The reaction O-InMe2* + H2O + H2O → O-InMe(OH)* + CH4 + H2O (co-reactant's ligand exchange; following O-H* + InMe3 → O-InMe2* + CH4; the grafted In is bonded to one O and one OH of the surface) on silanol-terminated SiO₂(101) in the α-cristobalite structure, αOH = 4.9 OH/nm² (single silanols only) (1.63 nm² surface cell) was studied in r2SCAN+rVV10, where its In-O bond length of the newly formed bond in the product equals 2.06 Å.